CdAt₂ (space group R3̄m, #166), freestanding sheet, 4-layer-thick film by PBEsol+D3 → theoretical E_g (direct) 1.488 eV